Simulation summary

With GGA-PBE, we obtain for neutral Al on the Ga site (AlGa) (site 2 of 2) in InGa<sub>2</sub>Al<sub>3</sub>N<sub>6</sub> (Cm, no. 8) (calculated in a cell of 36 atoms) a mean outward shift of the defect site's first shell of neighbours of -0.055 Å and a largest shift of a host atom of 0.062 Å.
Calculations on a neutral vacant Cs site (VCs) (site 2 of 3) in Cs<sub>3</sub>SbAsI<sub>9</sub> (P3m1, no. 156) (calculated in a cell of 28 atoms) with GGA-PBE yield a mean outward shift of the defect site's first shell of neighbours of 0.024 Å and a largest shift of a host atom of 0.143 Å.
Calculations on a neutral vacant Si site (VSi) (site 1 of 4) in Si<sub>4</sub>CGe<sub>3</sub> (R3m, no. 160) (calculated in a cell of 32 atoms) with GGA-PBEsol yield a mean outward shift of the defect site's first shell of neighbours of -0.323 Å and a largest shift of a host atom of 0.346 Å.
With GGA-PBEsol, we obtain for a neutral Hf vacancy (next to 4 N and 3 O) in Hf2N2O (C2/m) (30-atom cell) a mean outward shift of the defect site's first shell of neighbours of 0.048 Å and a largest shift of a host atom of 1.113 Å.
Calculations on a neutral vacant Th site (VTh) in ThSbTe (P4/nmm, no. 129) (calculated in a cell of 24 atoms) with r²SCAN yield a mean outward shift of the defect site's first shell of neighbours of 0.006 Å and a largest shift of a host atom of 0.097 Å.
With GGA-PBE, we obtain for a neutral vacant Fe site (VFe) in FeNiSb<sub>2</sub>S<sub>2</sub> (Pm, no. 6) (calculated in a cell of 24 atoms) (remark: doubtful) a mean outward shift of the defect site's first shell of neighbours of 0.039 Å and a largest shift of a host atom of 0.175 Å.
Calculations on a neutral vacant N site (VN) in cubic zirconium(III) nitride (calculated in a cell of 32 atoms) with GGA-PBEsol yield a mean outward shift of the defect site's first shell of neighbours of 0.051 Å and a largest shift of a host atom of 0.051 Å.
With GGA-PBE, we obtain for a neutral vacant Pt site (VPt) in RhPt (P4/mmm, no. 123) (calculated in a cell of 32 atoms) a mean outward shift of the defect site's first shell of neighbours of -0.061 Å and a largest shift of a host atom of 0.074 Å.
With GGA-PBE, we obtain for a neutral vacant Pb site (VPb) in YPb<sub>2</sub>TaO<sub>6</sub> (Amm2, no. 38) (calculated in a cell of 30 atoms) a mean outward shift of the defect site's first shell of neighbours of 0.414 Å and a largest shift of a host atom of 0.689 Å.
Calculations on a neutral vacant Ti site (VTi) in ordered Hf<sub>0.5</sub>Ti<sub>0.5</sub>C (P4/mmm, no. 123) (calculated in a cell of 32 atoms) with r²SCAN yield a mean outward shift of the defect site's first shell of neighbours of 0.136 Å and a largest shift of a host atom of 0.153 Å.
Calculations on neutral Al on the Ni site (AlNi) in NiAl<sub>7</sub> (P-1, no. 2) (calculated in a cell of 32 atoms) with GGA-PBEsol yield a mean outward shift of the defect site's first shell of neighbours of 0.074 Å and a largest shift of a host atom of 0.136 Å.
Calculations on neutral Zn on the Mg site (ZnMg) in ordered Mg<sub>0.5</sub>Zn<sub>0.5</sub>F<sub>2</sub> (Cmmm, no. 65) (calculated in a cell of 24 atoms) with DFT-LDA yield a mean outward shift of the defect site's first shell of neighbours of 0.035 Å and a largest shift of a host atom of 0.058 Å.
Calculations on a neutral P vacancy in Ga2PAs (P-4m2) (32-atom cell) with GGA-PBE yield a mean outward shift of the defect site's first shell of neighbours of -0.123 Å and a largest shift of a host atom of 0.761 Å.
With GGA-PBE, we obtain for a neutral vacant In site (VIn) (site 2 of 3) in ordered Sc<sub>0.5</sub>In<sub>0.5</sub>N (Amm2, no. 38) (calculated in a cell of 24 atoms) a mean outward shift of the defect site's first shell of neighbours of 0.099 Å and a largest shift of a host atom of 0.181 Å.
Calculations on a neutral Ac vacancy in AcH2 (Fm-3m) (48-atom cell) with r²SCAN yield a mean outward shift of the defect site's first shell of neighbours of 0.323 Å and a largest shift of a host atom of 0.323 Å.
Calculations on neutral Si on the Cu site (SiCu) in stannite Cu<sub>2</sub>HgSiTe<sub>4</sub> (calculated in a cell of 32 atoms) with GGA-PBE yield a mean outward shift of the defect site's first shell of neighbours of 0.176 Å and a largest shift of a host atom of 0.625 Å.